Simulation summary

According to DFT (r2SCAN), NbO2F (niobium dioxyfluoride) (Imma, orthorhombic) has a V/N of 15.2 Å^3/atom. According to r2SCAN+rVV10, rubidium copper palladium sulfide (Rb8Cu3Pd9S16) (Cm, monoclinic) has an E_f of -0.80 eV per atom.